{"compound": "Ni at the Σ19 symmetric tilt grain boundary of bcc Mo with boundary plane (116) and tilt axis [1-10]", "system": "solute on the Mo site 1.9 Å away from the interface plane, boundary area of 0.61 nm² per solute atom", "method": "r2SCAN meta-GGA", "remark": "this method missed its lab check", "energy change on moving the solute from a substitutional site in bulk Mo to the segregation site [eV]": -1.41}